First-principles data

LDA gives SnSi2 in No. 139 (remark: doubtful: it includes the strain energy of another functional's geometry) a relative energy E_rel (reference: Imm2 structure) of 207.4 meV/atom.
PBEsol predicts that 4H-carborundum (initial space group P63mc, form 2) has a relative energy E_rel (reference: Imm2 structure) of -659.1 meV/atom.
r²SCAN gives zinc-blende SiGe in F-43m a relative energy E_rel (reference: Imm2 structure) of 4.06 meV/atom.
r2SCAN+rVV10 gives ilmenite-type ZnSiO3 in R-3 (remark: doubtful: it includes the strain energy of another functional's geometry) a relative energy E_rel (reference: Imm2 structure) of -79.58 meV/atom.